First-principles data

| crystal | space group | system | functional | remark | result |
|---|---|---|---|---|---|
| Ta$_{2}$PtAg$_{3}$ | R$\bar{3}$m, rhombohedral | - | GGA-PBEsol | - | bulk modulus 183 GPa |
| Cs2Rb2NaAg3S4 | Fmm2 | on the lattice of Cs2Rb2K3NaS4 | HSEsol | - | calculated smallest direct gap 1.718 eV |
| NaGaSe$_{2}$ | R$\bar{3}$m, rhombohedral | - | PET-OMAD-S (machine-learned potential) | - | elastic constant C44 23.70 GPa; Poisson's ratio (Hill average) 0.275; longitudinal speed of sound in a polycrystal 4.015 km/s; transverse speed of sound in a polycrystal 2.237 km/s; elastic Debye temperature 267.0 K |
| GdAgO2 | R-3m | - | SOGGA | - | formation energy -2.2 eV/atom |
| Sr$_{2}$SeH$_{2}$ | I4/mmm, tetragonal | - | BEEF-vdW | - | formation energy -1.2 eV/atom |
| GaSc$_{4}$N$_{5}$ | I$\bar{4}$, tetragonal | - | DFT-LDA | - | electron effective mass 1.85 m_e |
| CsVOBrCl3 | P1 | +1% biaxial strain in the (100) plane | GGA-PBEsol | - | energy relative to the unstrained cell 0.183 meV/atom; mean in-plane stress, positive in tension 0.105 GPa |
| InGa$_{3}$PAs$_{3}$ | R3m, rhombohedral | +1% uniaxial deformation along [1$\bar{1}$00] | CHGNet 0.3.0 (machine-learned potential) | without LO-TO splitting | highest zone-center phonon 217 cm-1 |
| WSeTe | C2/m, monoclinic | biaxially strained by -1% in the (100) plane | r2SCAN+D3(BJ) | - | lowest optical phonon at the zone centre (negative if imaginary) 104.3 cm⁻¹ |
| B2 RhZr | - | - | GGA-PBEsol | without LO-TO splitting | highest zone-center phonon 163 cm-1 |
| TiInSn | Cmcm, orthorhombic | - | vdW-DF-C09 | - | density of states within about 0.2 eV of the Fermi level 0.614 states/eV per atom |
| Ta$_{2}$VCo$_{3}$ | R$\bar{3}$m, rhombohedral | - | HSE06 hybrid DFT | - | elastic Debye temperature 449.7 K |
| Cd$_{6}$HgTe$_{7}$ | R3m, rhombohedral | - | PET-OMat-S (machine-learned potential) | without LO-TO splitting | highest zone-center phonon 146 cm-1 |
| YIn3GaN5 | R3m | - | GGA-PBEsol | - | formation energy -0.3 eV/atom |
| NbMoAgAl$_{5}$ | Pmm2, orthorhombic | - | r2SCAN meta-GGA | - | resistivity at 300 K 42 μΩ cm |
| TaAuAl | I4mm, tetragonal | - | r2SCAN meta-GGA | - | volume 16 Å³/atom |
| W$_{2}$GaC | R3m, rhombohedral | - | r2SCAN meta-GGA | - | formation energy 0.1 eV/atom |
| HgZn$_{5}$S$_{4}$Te$_{2}$ | R3, rhombohedral | +4.5% [11$\bar{2}$0]/[0001] shear strain | HSE06 hybrid DFT | - | lowest optical phonon at the zone centre (negative if imaginary) 42.05 cm⁻¹ |
| CaMg$_{3}$Bi$_{2}$N$_{6}$ | P1, triclinic | - | WC | doubtful: it includes the strain energy of another functional's geometry | formation energy -0.3 eV/atom |
| MoP$_{2}$ | Cmc2$_{1}$, orthorhombic | - | DFT-LDA | - | density of states within about 0.2 eV of the Fermi level 0.165 states/eV per atom |
| 3R-MoTe$_{2}$ | - | at 3 GPa | PBEsol on HSE06 bands+SOC | - | hole mobility at 300 K (mean over directions) 53.44 cm²/(V s); hole mobility at 300 K (in the basal plane) 69.96 cm²/(V s) |
| NaLi2BiBr6 | R-3 | - | B1WC | - | volume 29 Å³/atom |
| ZrCuAg | P4/nmm | - | vdW-DF | doubtful: it includes the strain energy of another functional's geometry | formation energy 0.0 eV/atom |
| GaAl2B2N5 | Cm | - | MACE-MPA-0 (machine-learned potential) | - | volume 9 Å³/atom |
| LiC2O2 | C2/m | - | MACE-MPA-0 (machine-learned potential) | - | lowest optical phonon at the zone centre (negative if imaginary) 70.88 cm⁻¹ |
| Y$_{2}$Rh$_{6}$BC | Fm$\bar{3}$m, cubic | - | GGA-PBEsol | - | Poisson's ratio (Hill average) 0.315; longitudinal speed of sound in a polycrystal 5.862 km/s; transverse speed of sound in a polycrystal 3.049 km/s; elastic Debye temperature 420.0 K |
| Hf2SSeTe2 | P3m1, trigonal | - | DFT-LDA | - | volume 25 Å³/atom |
| HfNi$_{2}$Si$_{2}$ | I4/mmm, tetragonal | -1% uniaxial deformation along [001] | r2SCAN meta-GGA | - | volume 13 Å³/atom |
| CuGeSb | P2$_{1}$3, cubic | - | r2SCAN meta-GGA | doubtful | density of states within about 0.4 eV of the Fermi level 0.406 states/eV per atom |
| Ag$_{2}$CuGeS$_{4}$ | I$\bar{4}$, tetragonal | - | r2SCAN meta-GGA | - | volume 21 Å³/atom |
| Zn2InNO2 | Cmc21 | - | GGA-PBEsol | without LO-TO splitting | highest zone-center phonon 589 cm-1 |
| MgCdS2 | Pmmn | - | GGA-PBEsol | - | formation energy -1.0 eV/atom |